First-principles data

Calculations on the reaction 6 Al(CH3CH(CH2)CH3)3(g) + 1/2 [ScBr3]2(g) → Al3Sc(s) + 3 Al(CH3CH(CH2)CH3)2Br(g) + 12 CH3C(CH2)CH3(g) + 6 H2(g) with rev-vdW-DF2 (remark: this method missed its lab check, putting depositions too far uphill) yield an electronic contribution to the reaction energy of 8.14 eV, a Gibbs free energy of reaction at 200 °C and 1 bar partial pressure of each gas of -3.80 eV, a Gibbs free energy of reaction at 300 °C and 1 bar partial pressure of each gas of -5.92 eV and a Gibbs free energy of reaction at 400 °C and 1 bar partial pressure of each gas of -8.06 eV.